With PBE, we obtain for CuAlW₂O₈ (space group C2/c) a m_h* (harmonic average over directions) of 2.494 m_0.
With PBE, we obtain for NaScTe2 (space group I4/mcm) a m_h* (harmonic average over directions) of 0.536 m_0.
With PBEsol, we obtain for ZnS (zinc sulfide) (space group P6₃mc) ((0001) biaxial strain, ε = +1.6%) a m_h* (harmonic average over directions) of 0.364 m_0, a strain energy E_s of 4.254 meV per atom and a mean biaxial stress (tension positive) of 2.453 GPa. Experimentally, unstrained ZnS (phase not stated) has a hole mass of 0.57 m_e (average weighted mass).
With PBE, we obtain for Cd₃STe₂ (space group Cm) ((001) plane strained biaxially by +2.4%, remaining dimensions unchanged) (remark: doubtful: the gap is so narrow that the bands may be inverted) a m_h* (harmonic average over directions) of 0.123 m_0.
With GFN1-xTB (tight binding), we obtain for 14H-silicon carbide ((101̄0) biaxial strain, ε = +3%) a m_h* (harmonic average over directions) of 1.031 m_0, a strain energy E_s of 27.36 meV per atom and a mean biaxial stress (tension positive) of 12.45 GPa. Measurements on unstrained SiC (α, P63mc) find a hole mass of 1 m_e (weighted average).
With PBE, we obtain for Ge₂Y₂Te₅ (space group P3̄m1) a m_h* (harmonic average over directions) of 0.614 m_0.
Calculations on ordered Al₀.₅Ga₁.₅O₃ (space group R3) with PBEsol yield a m_h* (harmonic average over directions) of 1.488 m_0.
Calculations on ordered Sn₁.₅Ge₁.₅N₄ (space group R3̄m) ((0001) biaxial strain, ε = +0.75%) with PBEsol (remark: doubtful) yield a m_h* (harmonic average over directions) of 1.123 m_0.
With PBE, we obtain for a sheet of HgCl₂ (mercuric chloride) a m_h* (harmonic average over directions) of 1.484 m_0.
Calculations on a sheet of InGe₂SbS₅ (biaxially strained in plane by +3.6%) with GLLB-SC yield a m_h* (harmonic average over directions) of 0.624 m_0.
Calculations on WMoS₂Se₂ (space group P6̄m2) with GFN1-xTB (tight binding) yield a m_h* (harmonic average over directions) of 1.050 m_0, a Voigt–Reuss–Hill shear modulus of 29.80 GPa, a Hill-averaged Young's modulus of 75.48 GPa, an elastic stiffness coefficient c11 of 166.6 GPa and an elastic stiffness coefficient c12 of 31.85 GPa.
Calculations on NaScF4 (space group P-6) (+1% biaxial strain in the (11-20) plane) with PBEsol (remark: doubtful) yield a m_h* (harmonic average over directions) of 5.817 m_0.
Calculations on ordered Cd₀.₅Zn₀.₅Se (space group P4̄m2) ((001) plane strained biaxially by +3%, remaining dimensions unchanged) with LDA yield a m_h* (harmonic average over directions) of 0.109 m_0.
With PBEsol, we obtain for WMoO6 (space group P21) (remark: doubtful) a m_h* (harmonic average over directions) of 1.653 m_0.
Calculations on Mg₃PAs (space group Cmme) with PBEsol yield a m_h* (harmonic average over directions) of 0.466 m_0.
With PBEsol, we obtain for Bi₃V₃N₈ (space group Pm) a m_h* (harmonic average over directions) of 0.892 m_0.
Calculations on antifluorite lithium oxide (at a pressure of 4.5 GPa) with PBEsol yield a m_h* (harmonic average over directions) of 1.295 m_0.
Calculations on NaBiTi2O6 (space group R3) (at 4 GPa) with PBE yield a m_h* (harmonic average over directions) of 1.691 m_0.
With r²SCAN, we obtain for BaSrHfTiO₆ (space group Cm) (uniaxial [001] strain of +2%, laterally clamped) (remark: doubtful) a m_h* (harmonic average over directions) of 1.304 m_0 and a strain energy E_s of 4.975 meV per atom.
Calculations on BaSrTi₂O₆ (BST50) (space group Pm) (+1.5% strain applied along the [100] axis) with LDA+U (remark: doubtful) yield a m_h* (harmonic average over directions) of 1.206 m_0.
With PBEsol, we obtain for GaInB₂N₄ (space group P2/m) a m_h* (harmonic average over directions) of 0.697 m_0, a Voigt–Reuss–Hill shear modulus of 42.41 GPa, a Hill-averaged Young's modulus of 116.7 GPa, a Voigt-Reuss-Hill Poisson ratio ν_VRH of 0.376 and an aggregate compressional wave velocity V_P of 6.625 km s⁻¹.
Calculations on ordered PbCl₀.₄Br₁.₆ (space group P4/n) with r²SCAN (remark: doubtful) yield a m_h* (harmonic average over directions) of 1.305 m_0.
Calculations on Mg₂Zn₂S₃Se (space group P3m1) with PBEsol yield a m_h* (harmonic average over directions) of 0.575 m_0.
Calculations on Rb₄GaTaF₁₂ (space group P3̄m1) with PBEsol (remark: doubtful: the result may have an error that comes from the set-up or the analysis) yield a m_h* (harmonic average over directions) of 7.008 m_0.